r²SCAN+rVV10 gives a NiScLaP2(10-10) slab [P63mc, no. 186] (10.4 Å film) a vacuum work function of 3.21 eV.
LDA predicts that a TlBaAs(11-20) slab [P3m1, no. 156] (4.6 Å film) (remark: doubtful) has a vacuum work function of 3.39 eV.
PBEsol gives the (110) surface of MgZr2Pt [P4mm] (9.4 Å film) a vacuum work function of 3.89 eV.
HSE06 predicts that the (001) surface of La3Y2Au3 [Immm] (10.9 Å film) has a vacuum work function of 2.93 eV.
r2SCAN gives a Cu3Ca2O5(100) slab [Cmmm, no. 65] (5.8 Å film) a vacuum work function of 4.24 eV.
PBEsol+SOC gives a Ga2Co2Y(100) slab [I4/mmm, no. 139] (4.0 Å film) a vacuum work function of 4.06 eV.
rev-vdW-DF2 predicts that a (001) surface slab of Sn2Ag2Ba3 (about 8 Å thick (on the ordered crystal's own axes), with Pb for the outermost Sn) has a vacuum work function of 3.01 eV.
optPBE-vdW predicts that the (100) surface of Ca2Rh2Sb [C2/c] (19.2 Å film) has a vacuum work function of 3.53 eV.